Computed values

When C₁₀H₉NO₄ (P1̄) is calculated with r2SCAN+rVV10, the nearest neighbours (H–O) is 1.01 Å, the nearest neighbours (C–H) is 1.08 Å, the nearest neighbours (O–N) is 1.23 Å, the nearest neighbours (C–O) is 1.24 Å and the nearest neighbours (C–C) is 1.35 Å.

When U₃Pb₂S₈ (C2/m) is calculated with r2SCAN+rVV10, the nearest neighbours (U–S) is 2.64 Å and the nearest neighbours (Pb–S) is 2.94 Å.

When Al₆Au₃Sr₂ (P6̄2m) is calculated with r²SCAN, the nearest neighbours (Au–Al) is 2.56 Å and the nearest neighbours (Sr–Au) is 3.31 Å.

We ran r²SCAN on NaPtTeO6 (P-31c) and found that its nearest neighbours (Te–O) is 1.95 Å, its nearest neighbours (Pt–O) is 1.98 Å and its nearest neighbours (Na–O) is 2.40 Å.

When Sr2TiS8O28 (P21/c) is calculated with r²SCAN, the nearest neighbours (S–O) is 1.42 Å, the nearest neighbours (Ti–O) is 1.93 Å and the nearest neighbours (Sr–O) is 2.54 Å.

When Y₅P₄Se (Immm) is calculated with r²SCAN, the nearest neighbours (Y–P) is 2.76 Å and the nearest neighbours (Y–Se) is 2.84 Å.

We ran r²SCAN on Y₄TeSe₂S (P2/m) and found that its nearest neighbours (Y–S) is 2.76 Å, its nearest neighbours (Y–Se) is 2.79 Å and its nearest neighbours (Y–Te) is 3.04 Å.

We ran r2SCAN+U+rVV10 on VKCsBr₆ (Cm) and found that its nearest neighbours (V–Br) is 2.48 Å, its nearest neighbours (K–Br) is 3.46 Å and its nearest neighbours (Cs–Br) is 3.62 Å.

We ran r2SCAN+rVV10 on Y₃Sb₂Se (Immm) and found that its nearest neighbours (Y–Se) is 2.98 Å and its nearest neighbours (Y–Sb) is 3.03 Å.

When C₁₀H₁₀BrClN₂OS (P1̄) is calculated with r2SCAN+rVV10, the nearest neighbours (C–Cl) is 1.81 Å and the nearest neighbours (C–Br) is 1.90 Å.

We ran r2SCAN+rVV10 on Cs2RhSe2 (Immm) and found that its nearest neighbours (Rh–Se) is 2.48 Å and its nearest neighbours (Cs–Se) is 3.62 Å.

When Rh₂ZrSr (P4/mmm) is calculated with r²SCAN, the nearest neighbours (Zr–Rh) is 2.77 Å and the nearest neighbours (Sr–Rh) is 3.23 Å.

When MoRb₃F₇ (Cm) is calculated with r2SCAN+U, the nearest neighbours (Mo–F) is 2.02 Å and the nearest neighbours (Rb–F) is 2.69 Å.

We ran r²SCAN on Fe₅Ge (P3̄m1) and found that its nearest neighbours (Fe–Fe) is 2.46 Å and its nearest neighbours (Fe–Ge) is 2.50 Å.

When Zn₃Ni₄Mn₂ (P3̄m1) is calculated with r²SCAN, the nearest neighbours (Ni–Zn) is 2.46 Å and the nearest neighbours (Mn–Ni) is 2.48 Å.

We ran r²SCAN on ZnLa₁₂Si₅ (Immm) and found that its nearest neighbours (Si–Si) is 2.37 Å, its nearest neighbours (La–Si) is 3.07 Å and its nearest neighbours (La–Zn) is 3.38 Å.